{"formula": "HfZrO4", "sg": "Pc, no. 7", "case": "substitutional Y on the Zr site, total magnetic moment 2 μB for q = +1 and 1 μB for q = 0", "xc": "r²SCAN", "remark": "the same atoms are lower as another defect; one charge would lose its carrier to a band", "mass-weighted displacement ΔQ between charge states +1 and 0 [amu^½ Å]": 2.27, "max. atomic displacement, +1/0 [Å]": 0.13}
{"formula": "3C-SiC", "sg": "F-43m, no. 216", "case": "substitutional Mo on the Si site, 3C polytype, charge +1, spin 1/2, about D2d symmetry, nucleus: C with 4 Si at 1.88 to 1.89 Å, 3.63 Å from the atom with the most spin, mean of 4 alike", "xc": "DD-PBE0 on HSE06 geometries", "¹³C Fermi contact term a [MHz]": -0.78, "dipolar part of the ¹³C hyperfine interaction, (A∥ − A_iso)/2 [MHz]": 0.23, "Voronoi spin population of the atom [electrons]": 0.000}
{"formula": "GaP (space group F-43m) doped with Mg to 1.5×10²¹ cm⁻³ (6.25% substitution of Ga)", "case": "neutral dopants in a periodic supercell, undoped r2SCAN lattice parameters, without SOC", "xc": "r²SCAN", "remark": "not checked against measurements", "E_VBM − E_F (pristine host, rigid bands, equal hole concentration) [eV]": 0.335, "rigid-band DOS at E_F of the host at the same p-type carrier concentration [per eV per cm³]": 7.3e+21}
{"formula": "MoCl5 adsorbed on Mo(110) already carrying 10.7 CO adsorbates per square nanometre", "case": "1.12 nm² of surface per periodic cell", "xc": "r2SCAN+rVV10//rev-vdW-DF2", "remark": "the same calculation in rev-vdW-DF2 missed its lab check on clean surfaces; an adsorbed state may be short-lived; only a state on top of the layer, and a chemisorbed one may have been missed; it may split as it lands", "E_ads (negative if bound) [eV]": -0.37}
{"formula": "CHCHC* → CHC* + CH* on the Mo/Si-terminated tetragonal MoSi2(110) surface", "xc": "harmonic transition-state theory on r2SCAN+rVV10//rev-vdW-DF2", "remark": "the same calculation in rev-vdW-DF2 missed its lab check on barriers", "log10 of the forward rate constant in s⁻¹ at 200 °C": -8.9, "log10 of the forward rate constant in s⁻¹ at 300 °C": -4.9, "log10 of the forward rate constant in s⁻¹ at 400 °C": -2.2, "lg(k_rev/s⁻¹) at 300 °C, site-normalised, unit coverages": -5.0}
{"formula": "c-In2O3", "case": "complex formed by substitutional Si on the In site and substitutional Mg on the In site, charge +1, spin 1/2, on the In site with 6 O at a mean 2.18 Å and the In site with 6 O at a mean 2.19 Å, about C1 symmetry, nucleus: O with 4 In at 2.13 to 2.23 Å, 2.67 Å from the atom with the most spin", "xc": "r2SCAN on HSE06 geometries", "remark": "a lower, rearranged state exists", "¹⁷O quadrupole coupling constant [MHz]": 0.50, "Voronoi spin population of the atom [electrons]": 0.055}
{"formula": "the gas-phase ligand exchange Co(CH2CHCH2)(CO)3 + Al(C2H5)3 → Co(C2H5)(CO)3 + Al(CH2CHCH2)(C2H5)2", "xc": "ωB97M-V//ωB97X-D3(BJ)", "remark": "not checked against measurements; a lower saddle may exist", "enthalpy of the singlet transition state for step 1 of 2 relative to the separated reactants at 298 K [kJ mol⁻¹]": 51.2}
{"formula": "diamond-cubic Ge", "sg": "Fd-3m, no. 227", "case": "substitutional Hg dopant, at the measured lattice, charge 0, spin 1, about C3v symmetry, nucleus: Ge with 4 Ge at 2.44 to 2.46 Å, 4.01 Å from the atom with the most spin, mean of 6 alike", "xc": "r2SCAN on HSE06 geometries", "remark": "the ground state is unsure; probably depends on the cell's size; sensitive to the k-mesh; the isotropic part lacks core polarization", "⁷³Ge Fermi contact hyperfine interaction [MHz]": -1.62, "uniaxial part (A∥ − A_iso)/2 of the Ge-73 hyperfine tensor [MHz]": -0.93}